{"compound": "Nb6GaBi", "space_group": "Pm-3", "method": "N12", "remark": "doubtful: the cell is unstable against strain in DFT", "bulk modulus B [GPa]": 170}
{"compound": "Rh2ZnCoBi8", "space_group": "I4/mmm", "method": "PET-OMat-S (machine-learned potential)", "frequency of the lowest Γ-point optical mode (negative values denote imaginary frequencies) [1/cm]": 30.88}
{"compound": "C10H4N4S4", "space_group": "P21/c", "method": "r2SCAN+D3(BJ)", "remark": "without LO-TO splitting", "highest phonon wavenumber at q = 0 (without LO–TO splitting) [1/cm]": 3241}
{"compound": "HgPbTe2", "space_group": "P-4m2", "method": "DFT-PBEsol", "remark": "without LO-TO splitting", "highest phonon wavenumber at q = 0 (without LO–TO splitting) [1/cm]": 117}
{"compound": "SnSi7", "space_group": "P-4m2", "system": "on the lattice of GeSi7", "method": "SevenNet-0 (machine-learned potential)", "remark": "without LO-TO splitting", "highest phonon wavenumber at q = 0 (without LO–TO splitting) [1/cm]": 451}
{"compound": "SrFe2ZrO6", "space_group": "P4/mmm", "method": "TPSS", "total magnetic moment per atom [μ_B/atom]": 0.25}
{"compound": "hafnium(IV) silicate (HfSiO4)", "space_group": "I41/amd", "system": "uniaxial strain ε = -1% along [001]", "method": "DFT-HSE06", "cell parameter a [Å]": 6.580, "lattice parameter c [Å]": 5.887, "crystallographic density Dx [g/cm^3]": 7.052, "mean distance to the closest neighbouring atom [Å]": 1.701, "min. Hf–1NN distance [Å]": 2.114, "distance from hafnium to the furthest atom in its first coordination sphere [Å]": 2.233, "experimental value": "unstrained HfSiO4 (hafnon, zircon type, I41/amd): density = 6.976 g/cm³ (from X-ray cell); unstrained HfSiO4 (zircon, I41/amd): a = 6.572, c = 5.963 Å"}
{"compound": "CaMoMnP2", "space_group": "I-4m2", "method": "PET-OMat-S (machine-learned potential)", "frequency of the lowest Γ-point optical mode (negative values denote imaginary frequencies) [1/cm]": 151.9}
{"compound": "PtCo2CuRuAl5", "space_group": "Cm", "system": "uniaxial strain ε = +3% along [010]", "method": "DFT-r2SCAN", "average volume per atom [Å³/atom]": 14.0}
{"compound": "YLuAl2O6", "space_group": "P4/mmm", "method": "DFT-PBEsol", "electron effective mass [m_e]": 0.44}
{"compound": "SrCu2BiF8", "space_group": "P-1", "method": "SevenNet-l3i5 (machine-learned potential)", "bulk modulus B [GPa]": 47}
{"compound": "Zr4FeN2", "space_group": "Cmcm", "system": "NM calculation", "method": "DFT-r2SCAN", "remark": "doubtful: it includes the strain energy of another functional's geometry", "total energy with respect to the ferromagnetically initialised solution [meV per Fe atom]": 72.01}
{"compound": "Hf2MnPt9", "space_group": "P4/mmm", "system": "spins ferromagnetic", "method": "DFT-r2SCAN", "remark": "doubtful: it includes the strain energy of another functional's geometry", "E_form [eV atom⁻¹]": -0.96}
{"compound": "iridium monoboride (IrB)", "space_group": "Cmcm", "system": "(010)-plane biaxial strain: -1.5%", "method": "DFT-HSE06", "theoretical bandgap energy [eV]": 0.00}
{"compound": "NiRu2Cu5", "space_group": "Pmmm", "method": "PET-OMat-S (machine-learned potential)", "bulk modulus B [GPa]": 178}
{"compound": "Ta8In", "space_group": "I4/mmm", "method": "HISS", "average volume per atom [Å³/atom]": 18.5}
{"compound": "Ga2AlP3", "space_group": "Cm", "system": "pressure: 1 GPa", "method": "PBEsol+D3", "remark": "doubtful", "electron effective mass [m_e]": 0.28}
{"compound": "PdAu4Ag3", "space_group": "I4/mmm", "system": "(001)-plane biaxial strain: +1.2%", "method": "EAM (force field)", "average volume per atom [Å³/atom]": 16.6}
{"compound": "CaNi2Pd2Al6", "space_group": "Amm2", "method": "DFT-HSE06", "remark": "doubtful: it includes the strain energy of another functional's geometry", "E_form [eV atom⁻¹]": -0.70}
{"compound": "C7H3IN4", "space_group": "P21", "system": "pressure: 4.5 GPa", "method": "GLLB-SC", "remark": "doubtful", "electron effective mass [m_e]": 2.86}
{"compound": "Hf2TaTiCr8", "space_group": "P-4m2", "method": "MS-B86bl", "DOS near EF (about ±0.4 eV) [states/eV per atom]": 0.625}
{"compound": "RhTeBr", "space_group": "C2/m", "method": "TPSS", "hole effective mass (harmonic mean over directions) [m_e]": 0.933}
{"compound": "LiCo2SbSe4", "space_group": "I-42m", "method": "MACE-MPA-0 (machine-learned potential)", "E_form [eV atom⁻¹]": -0.26}
{"compound": "ZrMn2P2", "space_group": "I4/mmm", "method": "DFT-r2SCAN", "DOS near EF (about ±0.2 eV) [states/eV per atom]": 0.683}
{"compound": "LaZn3O4", "space_group": "Pm-3n", "method": "SevenNet-0 (machine-learned potential)", "aggregate compressional wave velocity VP [km s⁻¹]": 5.194, "polycrystalline transverse sound velocity [km s⁻¹]": 2.215, "θD^el [K]": 316.9}
{"compound": "Ni3Ga", "space_group": "I4/mmm", "system": "+0.75% uniaxial strain along [110]", "method": "DFT-HSE06", "average volume per atom [Å³/atom]": 11.1}
{"compound": "C8H28F6N2O4V2", "space_group": "P-1", "method": "r2SCAN+D3(BJ)", "largest local magnetic moment (spin contribution) [Bohr magnetons]": 0.793}
{"compound": "Ta2WMoN4", "space_group": "P3m1", "system": "at 8 GPa", "method": "DFT-HSE06", "theoretical bandgap energy [eV]": 0.00}
{"compound": "Pt3S2Te2Se2", "system": "sheet, +2% biaxial strain in its plane", "method": "DFT-r2SCAN", "elastic strain energy [meV/atom]": 9.754, "mean in-plane 2D stress (positive = tensile) [N/m]": 1.926}
{"compound": "TlPbSbBr6", "space_group": "P312", "method": "HSE12s", "theoretical bandgap energy [eV]": 2.87}
{"compound": "Mn2MoN", "space_group": "R3m", "system": "(11-20)-plane biaxial strain: +1%", "method": "PBEsol+DMFT", "maximum dynamically screened moment of a d shell in the paramagnetic state [Bohr magnetons]": 1.333, "max. d-shell μ_inst [Bohr magnetons]": 2.408, "quasiparticle mass enhancement 1/Z": 2.226}
{"compound": "cupric molybdate (CuMoO4)", "space_group": "P4/nbm", "method": "MS-PBEl", "remark": "doubtful: it includes the strain energy of another functional's geometry", "E_form [eV atom⁻¹]": -1.14, "experimental value": "CuMoO4 (P-1): formation enthalpy = -225 kcal/mol (298 K)"}